Computed values

- amorphous-phase InGaZnO<sub>4</sub>, O atom (neighbours Ga at 1.81 Å (which has 4 O), Ga at 1.82 Å (4 O), Zn at 1.96 Å (4 O)), sample 3, generated by quenching, no defect introduced, smeared by 1 eV, energy axis anchored to the peak position measured for ZnO: r2SCAN with half a core hole (remark: such values missed their lab check; a learned potential made the glass) onset of the O K-edge absorption (where the cross-section reaches 0.25 Mb) 533.08 eV, centroid of the O K-edge absorption (over 528 to 548 eV) 539.45 eV, peak energy of the O K-edge absorption (1st of 2 peaks) 536.3 eV, peak energy of the O K-edge absorption (2nd of 2 peaks) 539.3 eV